Simulation summary

| formula | system | functional | remark | molar reaction enthalpy ΔrH at T = 298 K [kJ/mol] |
|---|---|---|---|---|
| vapor-phase conversion of Ir(CH2CHCH2)(CO)2 into IrH(CH2CHCH2)(CH3)(CO)2 via CH4 oxidative addition | - | PBE0-D3(BJ)//ωB97X-D3(BJ) | the same calculation in ωB97M-V missed its lab check on transition metals' reaction enthalpies | 46.4 |
| gas-phase reaction MoO2Br2 + Si(NH2)4 → MoO2(NH2)Br + SiBr(NH2)3 | second reactant: a molecular model of an amino group; surface modeled: silicon nitride | PBE0-D3(BJ)//ωB97X-D3(BJ) | not checked against measurements; the pair has a much lower bound form, so the molecule may stay on the site instead | 4.9 |